DFT results

Crystal  Space group  Case  Theory  Result
Ru3Rh  Imm2, #44  -  GGA-PBEsol  bulk modulus B0 336 GPa
Mn8Al7As  Cmmm, #65  middle dopant–dopant configuration  HSE  electronic density of states near the Fermi level (within about 0.4 eV) 0.388 states/eV per atom; spin polarization ratio near the Fermi energy -43.50 %; cell spin magnetic moment 57.19 μB; maximum atom-resolved spin moment 3.764 μB
Ti2WCo3Ge3  Amm2, #38  (010) face, 10.5 Å thick layer  HSE  calculated band gap 0.0 eV
Ta2WC3  I4/mmm  (110) surface, 8.8 Å film  r2SCAN+rVV10  work function 3.8 eV
Pt2CuZn  I4/mmm, #139  neutral vacancy on the Pt sublattice (V_Pt), 32-atom supercell  GGA-PBEsol  electronic density of states near the Fermi level (within about 0.4 eV) 0.443 states/eV per atom
BeZn3Te3S  R3m, #160  -  GGA-PBEsol  bulk modulus B0 58 GPa
Mg4La2PdAu  Amm2, #38  Cu dopant on an Au site (Cu_Au), 1 out of 4  r2SCAN+rVV10  electronic density of states near the Fermi level (within about 0.4 eV) 0.564 states/eV per atom
NaAgIn2Te4  I-42m, #121  (100) face, 9.6 Å thick layer  r2SCAN+rVV10  electron affinity χ 4.0 eV